C1 Hf1 N1 Nb1 (Pmma) by HISS => density of states within about 0.2 eV of the Fermi level 0.188 states/eV per atom
SrPdSi (P63/mmc) by DFT (r2SCAN) => calculated band gap 0.00 eV